Computed values

When CsF (Fm-3m) is measured, the band gap is 9.9 eV (rocksalt). Within GW (G₀W₀@PBE), rock-salt CsF is found to have a calculated band gap of 8.3 eV. orthorhombic TaNb2C in Cmmm was studied in RPA@r²SCAN (remark: doubtful: it includes the strain energy of another functional's geometry), where its formation energy equals -0.3 eV per atom. Within HSE06, orthorhombic Ca2PtO4 in Cmmm is found to have a formation energy of -2.1 eV per atom. PtPd3Ga4 in R3 was studied in PBEsol, where its mean density of states in a window of roughly ±0.2 eV centred on EF equals 0.241 states/eV per atom.